Within HSE06, K3Hf2ZrTe6 (Cm, no. 8) is found to have an average DOS within approximately ±0.4 eV of the Fermi level of 0.421 states/eV per atom and an alloy formation enthalpy from the R3m parent compounds KZrTe2 and KHfTe2 of -2.162 meV atom⁻¹. Within HSE06+D3(BJ), ScSbSeTe2 (C2/m, no. 12) is found to have an electron band mass of 0.46 m_0. Hf3TiRh2 (P4mm, no. 99) (biaxial ε_∥ = -0.75%, (001) plane) was studied in PBEsol, where its average volume per atom equals 17.3 Å³/atom. Within RS-DDH, KLaSe2 (P6_3/mmc, no. 194) is found to have a calculated electronic band gap of 3.46 eV.